First-principles data

## ScPtCu2 [I4/mmm]
r2SCAN meta-GGA results
elongation of the equilibrium morphology: 1
flatness of the equilibrium crystal habit: 1.03
surface energy weighted by Wulff facet area fractions: 1.657 J/m2
E<sub>form</sub> (5 nm NP): -0.433 eV atom⁻¹
ECS sphericity: 0.96

## Zr<sub>2</sub>TaB<sub>6</sub> [P6/mmm, no. 191]
r2SCAN meta-GGA results
elongation of the equilibrium morphology: 1.07
flatness of the equilibrium crystal habit: 1
Wulff area fraction of the main facet family: 78 %
surface energy weighted by Wulff facet area fractions: 2.538 J/m2
E<sub>form</sub> (5 nm NP): -0.742 eV atom⁻¹
ECS sphericity: 0.93